DFT (r2SCAN) predicts that the W-C pair (W on Mo's site and interstitial C) in molybdenum (Im-3m) (cell with 108 lattice sites, defect–defect distance 1.96 Å, 4 bridging host atoms, C 5-fold coordinated to Mo) (remark: not checked against measurements) has a binding energy (positive if they attract) of -0.067 eV.
DFT (r2SCAN) predicts that the Co-C pair (Co on Cu's site and interstitial C) in copper (Fm-3m) (supercell size: 108 sites) (remark: not checked against measurements; the functionals find different magnetic states; a lower filling of the d orbitals may be missing) has a binding energy (of the most stable configuration found, positive if they attract) of 0.554 eV.
HSE06+rVV10 on r2SCAN+rVV10 geometries predicts that one Ca adatom on free-standing monolayer h-BN with a tetravacancy (one N and its three neighbours removed) whose 6 rim atoms each hold one H (remark: the same calculation in r2SCAN+rVV10 missed its lab check) has a binding energy (at its deepest site, against the free atom, positive if bound) of 0.26 eV, an energy relative to the free atom (at the transition state for passing through) of 1.23 eV, an energy relative to an adatom on the pristine sheet (at its deepest site) of -0.04 eV and an energy relative to an adatom on the pristine sheet (at the transition state for passing through) of 1.44 eV.
DFT (r2SCAN) gives the Cu-S pair (Cu on Ru's site and S on Ru's site) in ruthenium (P63/mmc) (supercell of 96 sites, pair distance 2.86 Å, ideal sites 2.71 Å apart, 3 shared host neighbours) (remark: this method missed its lab check on indium's pairs in Cu and Ag) a binding energy (positive if they attract) of 0.316 eV.